Formula & Space group & Functional & Theoretical min. direct gap [eV] \\
\hline
GaAlTe$_2$ & Cm, monoclinic & r²SCAN+rVV10 & 1.41 \\